The (11-20) surface of Y2SnC (space group P63/mmc) (9.0 Å film) was studied in EV93, where its E_vac − E_F equals 2.59 eV.

Within r2SCAN+SOC, the (110) surface of TaMo (space group I4/mmm) (14.4 Å film) (remark: doubtful: it includes the strain energy of another functional's geometry) is found to have a γ_surf of 3.47 J/m2.

SrBe2P2 (space group I4/mmm) was studied in HSE06 hybrid DFT, where its lattice constant a equals 3.664 Å, its lattice parameter c equals 12.45 Å, its density ρ equals 3.331 g/cm3, its mean NN distance equals 2.416 Å and its minimum interatomic distance equals 2.224 Å.

Substitutional zinc on the nickel site (Zn_Ni) in rhombohedral MgNi2In4 intermetallic (space group R-3m, rhombohedral) (1 in 8) was studied in HSE06 hybrid DFT, where its N(E) within ~0.4 eV of E_F equals 0.354 states/eV per atom.

Within r2SCAN meta-GGA, tetragonal lanthanum ruthenium cobalt boride (LaRuCoB2) (space group I-4m2, tetragonal) is found to have a volume per atom of 14.6 A^3/atom.

Within r2SCAN+D3(BJ), substitutional vanadium on the tantalum site in trigonal TaHf2S4Te2 (space group P3m1, trigonal) (1 in 4) is found to have a N(E) within ~0.4 eV of E_F of 0.270 states/eV per atom, a spin polarisation near the Fermi level of 9.83 %, a net spin magnetic moment per cell of 2.989 μB and a largest on-site spin moment of 2.161 μB.

Within DFT (PBEsol), AgIn4 (space group I4/mmm) is found to have a Voigt–Reuss–Hill shear modulus of 6.54 GPa, an E_Hill of 18.83 GPa, a c11 of 62.65 GPa, a c12 of 47.84 GPa, a c13 of 44.97 GPa and a c33 of 64.14 GPa.

The (010) facet of orthorhombic barium iridium oxide (Ba2IrO3) (space group Immm, orthorhombic) (8.0 Å film) was studied in r2SCAN meta-GGA, where its E_vac − E_F equals 2.25 eV.